{"compound": "LaPtGa₂Al", "space_group": "Imm2, #44", "method": "r2SCAN meta-GGA", "interband contribution to ε2 at 3 eV": 13, "interband contribution to ε2 at 5 eV": 8.8}
{"compound": "YFeRhSi2", "space_group": "I-4m2", "method": "r2SCAN meta-GGA", "shear elastic modulus [GPa]": 79.9, "elastic modulus (E) [GPa]": 200, "Poisson's ratio": 0.25, "density ρ [g/cm³]": 6.40, "bulk modulus [GPa]": 133, "universal anisotropy index (5G_V/GR + KV/KR − 6)": 0.16}